Cs₃Ge₃LuO₉ (Cmcm, no. 63); r²SCAN; energy of formation: -2.2 eV per atom
As₂HfRb₂ (Ibam, no. 72); r2SCAN+rVV10; energy of formation: -0.8 eV per atom
GaInMgO₄ (R3m, no. 160); r²SCAN; energy of formation: -2.3 eV per atom
AlPS4 (P-42c); r²SCAN; energy of formation: -0.7 eV per atom
AuLiNa₂Te₂ (P-6m2, no. 187); r2SCAN+rVV10; energy of formation: -0.8 eV per atom
InLi₂Sc (Fm-3m, no. 225); PBE; energy of formation: -0.3 eV per atom
As₂CoO₆ (P-31m, no. 162); r2SCAN+U; energy of formation: -1.4 eV per atom
BrCaH (P4/nmm, no. 129); r²SCAN; energy of formation: -1.5 eV per atom